1. CdSe5Sn4 (space group I4/mmm): PBEsol E_form -0.44 eV/atom
2. HfPtTi2 (space group Ama2): HSE06 E_form -0.62 eV/atom
3. FeNi4PdSb (space group P4/mmm): MACE-MPA-0 (machine-learned potential) E_form -0.04 eV/atom
4. Zn7S5SeTe (space group R3m): AM05 (remark: doubtful: it includes the strain energy of another functional's geometry) E_form -0.61 eV/atom